PET-OMat-S (machine-learned potential) predicts that FeCoPdMn (space group Pmmm) (remark: without LO-TO splitting) has a highest zone-center phonon frequency of 267 cm⁻¹. DFT-HSE06 gives Au₂Cl₆CsLi (space group #119) (at 4.5 GPa) a theoretical band gap of 0.00 eV.